full-Heusler SnHfNi$_2$, r2SCAN structure by LAK → ballistic conductance per area (across the (001) plane) 0.504 ×10¹⁵ S/m², ballistic conductance per area (across the (110) plane) 0.522 ×10¹⁵ S/m², ballistic conductance per area (across the (111) plane) 0.546 ×10¹⁵ S/m²
reaction step ScBr$_3$* + Al(N(CH$_3$)$_2$)3* → ScBr$_2$* + Al(N(CH$_3$)$_2$)3Br* on Al$_3$Sc(111) with both Al and Sc in the terminating layer by optB88-vdW//rev-vdW-DF2 (remark: this method puts whole depositions too far uphill) → reaction energy (each species adsorbed separately) 0.76 eV
4H-silicon carbide (P6$_3$mc), rhodium at the silicon position, on the hexagonal site of Si, net spin 2 μB at charge -1 and 3 μB at charge -2 by DD-r²SCAN → transition level above valence band (-1/-2) 2.77 eV, transition level below conduction band (-1/-2) 0.73 eV
the aqueous conversion of [GaF3(OH)(H2O)2]⁻ (octahedral, singlet) to [GaF3(OH)]⁻ (tetrahedral, singlet), balanced by liquid water by LC-ωPBE-D3(BJ)/SMD//B3LYP-D4 with no outer waters (remark: not checked against measurements) → standard Gibbs energy change at 25 °C -48.3 kJ/mol
a-InGaZnO$_4$ at a low density of 4.75 g/cm³, Zn atom (bonded to 4 O; 3.91 Å from the defect) at an O vacancy holding one H (charge -1; as H on metal; the missing O was bonded to 1 In, 1 Ga and 1 Zn; nearest metals Zn at 1.6 Å, Ga at 2.0 Å, In at 2.5 Å, Ga at 3.2 Å and Zn at 3.7 Å) by HSE06 on r²SCAN geometries (remark: such values missed their lab check; a learned potential made the glass; metals trap two of the electrons, and in HSE06 such forms are almost never as stable as charge +1) → quadrupole coupling C_Q of ⁶⁷Zn 21.4 MHz
dissociative electron capture by NiF(OH) in the gas phase giving NiF + OH⁻ by B2GP-PLYP-D3(BJ)//ωB97X-D3(BJ) (remark: not checked against measurements) → thermochemical threshold energy at 0 K 1.95 eV
gaseous Nb(NH2)4, name: tetraamidoniobium by ωB97X-D3(BJ) → zero-point energy 2.721 eV
amorphous oxide with a metal composition of In:Ga:Zn = 1:1:2, O atom (bonded to 2 In and 1 Ga at 1.88 to 2.16 Å), defect-free, quenched sample 3 by r²SCAN with semicore states (remark: such values missed their lab check; a learned potential made the glass) → quadrupole coupling C_Q of ¹⁷O 3.29 MHz
adsorbed layer of 1,3-C6H8 on Ru(0001), 1.02 nm² cell, chd: 1,3-cyclohexadiene by rev-vdW-DF2 → work function (2.0 per nm²) 3.67 eV, mean Bader charge per adsorbate (2.0 per nm²) -0.41 e, work function (2.9 per nm²) 3.42 eV, mean Bader charge per adsorbate (2.9 per nm²) -0.50 e
zinc-doped cubic rocksalt GaN (6.25% of cation sites) with a compensating nitrogen deficiency of 2.08% of the N sites, stress-free, one quasi-random Ga45Zn3N47 cell by DFT-LDA (remark: the same calculation in r2SCAN+rVV10 missed its lab check) → energy relative to the wurtzite phase 791.4 meV per formula unit
reaction Si$_2$H$_6$* + Cl* → SiH$_3$SiH$_2$* + HCl* on Rh(111) precovered with 4.0 Cl per nm², 1.01 nm² cell by harmonic transition-state theory on optB88-vdW//rev-vdW-DF2 (remark: the same calculation in rev-vdW-DF2 missed its lab check on clean surfaces' barriers; an adsorbed state may be short-lived; a bond is so stretched that an adsorbate may be little more than its pieces; the path may rise further; only an estimate, as no saddle converged; further bonds break past the saddle) → log10 of the backward rate constant in s⁻¹ (300 °C, per site at unit coverages) -2.7
aluminum substituting for indium together with added hydrogen near the amorphous HfO$_2$/amorphous In$_3$GaZn$_2$O$_8$ interface, 1.5 Å into the amorphous In3GaZn2O8 from interface 1 by TASK (remark: one site in one model; one charge is only metastable; the glass itself may hold the carrier; the passivant doesn't stay bonded at the defect; its depth differs with its charge; the same calculation in HSE06 missed its lab check) → transition level above valence band of amorphous In3GaZn2O8 (+1/-1) 2.57 eV
C (Fd-3m), K on C's site, charge +1, 2 unpaired electrons, no free-carrier scattering, 1e20 defects/cm³ by PBEsol (partly with r²SCAN force constants) + T-matrix and Boltzmann transport (remark: the same calculation in r2SCAN missed its lab check on dopants that give free carriers; leaves out scattering by the defect's spin or reorientation; from a small supercell, whose images affect the defect strongly; rough, as it relaxed to another structure than r2SCAN's; that move may be an artifact of one k-point; rough, as its distortion may be an artifact of one k-point) → mean phonon-defect scattering rate (4 THz) 2.3 ns⁻¹, mean phonon-defect scattering rate (6 THz) 280 ns⁻¹, mean phonon-defect scattering rate (8 THz) 450 ns⁻¹, mean phonon-defect scattering rate (12 THz) 81 ns⁻¹, mean phonon-defect scattering rate (16 THz) 150 ns⁻¹, mean phonon-defect scattering rate (24 THz) 140 ns⁻¹
single Ti adatom on Si(111), with one CH3 on each top Si atom, unreacted with the surface by GGA-PBEsol (remark: the same calculation in r2SCAN+rVV10 missed its lab check; an atom lies within the surface) → binding energy against the free atom (positive if bound) 3.33 eV
a free-standing (111) film of 2 cation layers cut from polar orthorhombic (Pca21) ZrO2, polar axis c, with 1 × (OH⁻ added on the positive face and H⁺ added on the negative face) per 46 Å² cell by HSE06 on r²SCAN+rVV10 geometries (remark: not checked against measurements) → surface energy (mean of both faces, relative to the crystal and free H2O at 0 K) 0.91 J/m2, energy relative to the bulk monoclinic (P21/c) phase and free H2O at 0 K 711.3 meV per cation, energy of the crystal that it was cut from relative to the bulk monoclinic (P21/c) phase 62.7 meV per cation, energy change from the bare film (per pair of charges put on the faces, taking up H2O, negative if favorable) -1.270 eV
Si-doped m-HfO$_2$ (P21/c), 6.25 cat% Si, clamped to the polar phase's (001) plane at 0% biaxial strain, in its own lowest orientation, one quasi-random Hf30Si2O64 cell by r²SCAN+rVV10 (remark: not checked against measurements) → shortest edge of the pseudocubic cell 4.988 Å, middle edge of the pseudocubic cell 5.160 Å, longest edge of the pseudocubic cell 5.270 Å
bare molybdenum(110), reaction Mo(NMe2)4 → C8H23MoN4* + H* (by C-H scission; Mo(NMe2)4 = tetrakis(dimethylamido)molybdenum), 1.12 nm² cell, gas at 10 Pa by transition-state theory on rev-vdW-DF2//r²SCAN+rVV10 (remark: this method missed its lab check on sticking probabilities; other bonds change too; with estimated vibrations) → log10 of the reverse rate constant in s⁻¹ (250 °C) -3.3, log10 of the reaction probability per collision (250 °C) 0.0
NiAl (Pm-3m), Sb on Al's site by RPBE + defect scattering theory (remark: not checked against measurements) → residual resistivity in the dilute limit 1.91 μΩ cm per at.%
monoclinic (P21/c) ZrO2 with Dy on 12.5% of the cation sites and compensating vacancies on 3.12% of the O sites, stress-free, one quasi-random Zr28Dy4O62 cell by r²SCAN+rVV10 (remark: not checked against measurements; a more distorted form of the stress-free polar phase is lower) → energy relative to the polar Pca21 phase -27.8 meV per formula unit
GaF$_3$ in the amorphous phase, reaction GaCl3* → Ga vacancy + GaCl3(g) at a top Ga atom (originally bonded to 5 F), 1.39 nm² cell by HSE06-D3(BJ)//r²SCAN+rVV10 (remark: not checked against measurements; one site of one small amorphous model) → desorption energy of the etch product 2.09 eV
amorphous SiO2 with 4.1 OH per nm², reaction O-[C3H9Si]* + Ru(EtCp)2 → O-Ru(EtCp)* + [C3H9Si]EtCp (Ru(EtCp)2 = bis(ethylcyclopentadienyl)ruthenium) at a full inhibitor layer of (diethylamino)trimethylsilane (bound by SiMe3(NEt2) + H* → SiC3H9* + C4H11N; 2.8 per nm²), less one molecule per cell,, 1.45 nm² cell by optB88-vdW//r²SCAN+rVV10 (remark: not checked against measurements; a higher saddle may lie on the way; from a constrained structure, not a true saddle; one patch of a glass that a learned potential made; the slab has a lower form) → transition-state energy (relative to the separated reactants) 2.77 eV, activation barrier (from the adsorbed state) 3.87 eV
free pair of neutral neon and palladium atoms, lowest electronic state found, spin-unrestricted by scalar-relativistic Hartree-Fock (remark: unlike r2SCAN's) → net number of unpaired spins (0.2 Å apart) 4, net number of unpaired spins (0.25 Å apart) 2, net number of unpaired spins (0.3 Å apart) 2, net number of unpaired spins (2 Å apart) 2, net number of unpaired spins (2.2 Å apart) 2, net number of unpaired spins (2.4 Å apart) 2
conversion of adsorbed CCHCHC and adsorbed oxygen into adsorbed CCHCC and adsorbed OH on Co(0001) by optB88-vdW//rev-vdW-DF2 (remark: not checked against measurements) → reaction energy (each species adsorbed separately) 0.74 eV
pentatitanium trisilicide (P6$_3$/mcm), diffusion of interstitial aluminum by optB86b-vdW on r²SCAN geometries (remark: not checked against measurements) → migration barrier (along [001]) 2.04 eV, upper bound on the migration barrier (in all three dimensions) 4.05 eV, solution energy at the highest saddle (against bulk Al) 2.83 eV, energy of the true interstitial above the lowest form, where it takes a host atom's site 0.46 eV, migration barrier as a true interstitial, never resting on a host atom's site 1.58 eV
aluminum (110) surface, bare before adsorption, with 6.7 × 10¹⁴ S atoms/cm² adsorbed, reaction H2S(g) → S(surface) + H2(g), 0.90 nm² cell by r²SCAN+rVV10 (remark: this method missed its lab check; a rebuilt layer, which a real surface needn't reach) → mean reaction energy (from zero up to this coverage) -1.92 eV
beta-gallium oxide (C2/m), oxygen self-interstitial, charge +1, spin 1/2, about C1 symmetry, nucleus: Ga with 6 O at 1.90 to 2.03 Å, 2.0 Å from the atom with the most spin by PBEsol on HSE06 geometries → quadrupole coupling eQVzz/h of ⁶⁹Ga -5.22 MHz, net spin on the atom (in its Voronoi cell) 0.002 electrons
OH-terminated monoclinic HfO$_2$(-111) (2.3 terminal and 2.3 bridging OH nm⁻²), aniline adsorbed, 1.31 nm² cell by r²SCAN+rVV10 → shortest distance from the molecule's N to the surface's Hf 2.41 Å, shortest distance from the molecule's H to the surface's O 1.93 Å, net Bader charge of the adsorbed molecule 0.06 e
a free-standing (101) film of 6 cation layers cut from rutile (P42/mnm) SnO2, at -2% biaxial strain, bare by r²SCAN+rVV10 (remark: the same calculation in HSE06 missed its lab check; the k-mesh can miss a band edge) → ionisation energy (from the bulk band edge, mean of both faces) 7.89 eV
free pair of neutral krypton and molybdenum atoms, lowest electronic state found, relative to the separate atoms by scalar-relativistic LDA (remark: not checked against measurements) → interaction energy (2.2 Å apart) 1.623 eV, interaction energy (2.4 Å apart) 0.661 eV, interaction energy (2.6 Å apart) 0.222 eV, interaction energy (2.8 Å apart) 0.028 eV, interaction energy (3 Å apart) -0.054 eV, interaction energy (3.25 Å apart) -0.087 eV
dissociative (e,2e) reaction of gas-phase PbOF$_2$ leading to neutral PbOF and the F⁺ ion by B2GP-PLYP-D3(BJ)//ωB97X-D3(BJ) (remark: not checked against measurements) → thermochemical threshold energy at 0 K 19.55 eV
gas-phase reaction Ir(MeCp)(C2H4)2 → Ir(C2H4)2 + MeCp by r²SCAN-D4//PBE0-D3(BJ) (remark: not checked against measurements) → bond dissociation enthalpy at 298 K 328.9 kJ/mol
PtAl (P213), Al on Pt's site paired with interstitial Pt, lowest such form found by r²SCAN + dilute-defect thermodynamics with r²SCAN vibrations (remark: not checked against measurements) → log10 of the equilibrium concentration per lattice site at 400 °C (stoichiometric crystal) -31.3, log10 of the equilibrium concentration per lattice site at 400 °C (0.2 at.% excess Al) -24.6, log10 of the equilibrium concentration per lattice site at 400 °C (0.2 at.% excess Pt) -35.6